| compound | theory | Zr–H bond length in the adsorbate [angstrom] | length of the longest Zr-I bond within the adsorbed species [angstrom] |
|---|---|---|---|
| adsorbed Zr(C2H4)I3 on the Al-terminated ZrAl3(110) slab in the D0₂₃ structure | rev-vdW-DF2 | 2.25 | 2.95 |